Simulation summary

formula & symmetry & case & theory & dNN(Au–Se) at q = -1 [angstrom] & displacement of Au from the lattice site in charge state -1 [angstrom] \\
\hline
rock-salt PbSe & Fm-3m & Au on Pb's site & HSE06 & 2.45 & 1.44 \\